Computed values

At the PBE level, CoBe (Pm-3m) (no spin) shows an energy of formation of -0.29 eV per atom.

According to PBE, LuNbN2 (P63/mmc) has an energy of formation of -1.49 eV per atom.

According to LDA, ScNdTe3 (Cmcm) has an energy of formation of -1.38 eV per atom.

According to PBE, PtBaNa (F-43m) has an energy of formation of -0.37 eV per atom.

According to r2SCAN+D4, γ-CuI (F-43m) has an energy of formation of -0.17 eV per atom. Experiment gives it a formation enthalpy of -67.8 kJ/mol (298.15 K).

According to r2SCAN, V2B3 (Cmcm) has an energy of formation of -0.85 eV per atom. As measured, it has a formation enthalpy of -345.18 kJ/mol (298 K).

At the r2SCAN level, Ga4V2Hf (I4/mmm) shows an energy of formation of -0.44 eV per atom.

At the r2SCAN level, Cu4RhLu (F-43m) shows an energy of formation of -0.29 eV per atom.

According to PBE, In5Hg5As6Se4 (P-4m2) has an energy of formation of -0.18 eV per atom.

At the r2SCAN level, Cu4RbS3 (P4/mmm) shows an energy of formation of -0.52 eV per atom.

At the vdW-DF3-opt2 level, RhCsP (P4/nmm) shows an energy of formation of -0.65 eV per atom.

At the r2SCAN level, SnMn2CrC (P4/mmm) shows an energy of formation of -0.04 eV per atom.